| compound | theory | remark | Pt-C bond length in the transition state (breaking bond) [Å] | forming C-O bond distance at the TS [Å] | q_Bader(ads) at the TS [e] | E_ZPE(TS) − E_ZPE(IS) [eV] |
|---|---|---|---|---|---|---|
| surface step Pt(CH2CHCH2)* + O* → Pt* + CH2CH(CH2)O* on a Pt(111) surface | rev-vdW-DF2 | the saddle has no imaginary mode on a rigid slab; the saddle is only one stage's, and another may be higher; the barrier may be too low, as DFT didn't follow the whole path; DFT didn't follow the whole path | 2.33 | 1.52 | -0.45 | -0.03 |